Compound, Space group, System, Functional, Remark, Maximum local spin moment [Bohr magnetons]
NiFe, "I4_1/amd, tetragonal", "(001) surface plane, t_film = 12.4 Å", HSE12s, -, 3.486
NpS2, "P4/nmm, tetragonal", "(001) surface plane, t_film = 14.9 Å", HISS, -, 3.607
MnPtCuAl, F-43m, "(110) surface, 4.2 Å film", r2SCAN meta-GGA, -, 4.319
Al3AsSb2, I-4m2, "neutral As vacancy, 54-atom cell", HSEsol, -, 0.054
ordered Sr0.5Ca0.5CuF4, "I-4, tetragonal", -, LDA+U, -, 0.777
Pb3TiO5, "P2_1, monoclinic", "Al atom occupying a Pb lattice site (AlPb) (site 2 of 3), 1 of 12 replaced", HSE06 hybrid DFT, doubtful: the result may have an error that comes from the set-up or the analysis, 0.094
wolframite-type ScTaO4, P2/c, "Li substituting for Sc, 1 in 4", r2SCAN meta-GGA, -, 0.675
VSi2O6, C2/c, -, HSE12s, -, 0.841
calcium metagermanate, "C2/c, monoclinic", "neutral Ca on the Ge site (CaGe), supercell size: 40 atoms", r2SCAN meta-GGA, -, 0.750
MoInO4, "P2_1/c, monoclinic", "(001) surface plane, t_film = 7.3 Å", TASK, -, 0.006
Ca6VSO7, F-43m, -, HSE06 hybrid DFT, -, 1.052
CuMnFe4O8, "F-43m, cubic", "neutral interstitial Li atom (Li(i)), supercell size: 28 atoms", N12, -, 4.017